At the r2SCAN level, Co₄PdGa₅ (No. 123) shows a log-log slope of magnetic moment versus volume of 2.13 and a bulk modulus of 177 GPa. According to r2SCAN, Hf3NiRu2GaAl2 (Amm2) has a real part of the dielectric function at 633 nm of 2.0 and an optical dielectric constant (imaginary part, 633 nm) of 23. According to r2SCAN, Ca₂PdAlO₆ (No. 14) has a real part of the dielectric function at 633 nm of 7.2 and an optical dielectric constant (imaginary part, 633 nm) of 0.51. According to r2SCAN shifted to the HSE06 gap, Li₂CaRuF₈ (No. 65) has a zero-frequency electronic refractive index of 1.54, an ε_∞ of 2.38, an index of refraction at 589 nm of 1.56, a birefringence in the long-wavelength limit of 0.095, a refractive-index anisotropy at 589 nm of 0.104 and an Abbe value of 45. At the r2SCAN+U level, Cd₄CrPaO₈ (No. 160) shows a m_e* in the ab plane of 0.45 m_e and an electron mass parallel to the c-axis of 0.44 m_e. At the r2SCAN level, GaMo4S8 (R3m) shows a ratio of bulk modulus to shear modulus of 1.76, a v_l of 5.85 km/s, a transverse elastic wave velocity v_t of 3.33 km/s, a mean sound velocity v_m of 3.70 km/s, a Debye temperature θ_D of 420 K and a glass limit of κ_lat of 1.0 W/m-K. According to r2SCAN, FePt₆Cu₅ (No. 71) has an iron 3d density of states at the Fermi energy per eV per iron atom of 0.35, a platinum 5d density of states at the Fermi energy per eV per platinum atom of 0.41 and a copper 3d density of states at the Fermi energy per eV per copper atom of 0.23. At the r2SCAN+rVV10 level, MnHfSe₄ (No. 10) shows a C11 of 108 GPa, a C12 of 21.6 GPa, a C13 of 13.1 GPa, a C22 of 121 GPa, a C23 of 12.7 GPa and a C33 of 34.9 GPa. At the r2SCAN+U+rVV10 level, CsMgMnBr5 (C2/c) shows an effective mass of electrons of 0.60 m_e. At the r2SCAN level, the 237Np Mössbauer effect in CsRbNpF₆ (No. 163) shows a neptunium isomer shift referenced to NpAl₂ of -6 mm/s. According to r2SCAN, YNi₄In (No. 65) has an indium 5p occupation number per atom of 2.5 and an occupied In 5p band center relative to the Fermi level of -3.42 eV. According to r2SCAN, Sc₂Rh₅AlB₂ (No. 127) has a Fermi-level density of states of 0.25 per eV per atom.